Simulation summary

## monoclinic hafnium oxide [P2_1/c], In(Hf)–Sc(Hf) pair, charge -1, spin 1/2, about C1 symmetry, nucleus: Hf with 7 O at 2.02 to 2.28 Å, 4.63 Å from the atom with the most spin
HSE06 results
remark: a lower, rearranged state exists; the isotropic part lacks core polarization
isotropic ¹⁷⁷Hf hyperfine coupling a: 7.62 MHz
axial ¹⁷⁷Hf hyperfine coupling b (A∥ = a + 2b): 0.87 MHz